DFT results

According to SCAN+rVV10, Nb<sub>2</sub>Ru<sub>6</sub>B in Fm-3m has a theoretical energy band gap of 0.00 eV. Experimentally, In2Ge2O7 (C2/m) has a band gap of 4.43 eV. At the DFT-r2SCAN level, monoclinic In<sub>2</sub>Ge<sub>2</sub>O<sub>7</sub> shows a theoretical energy band gap of 2.75 eV.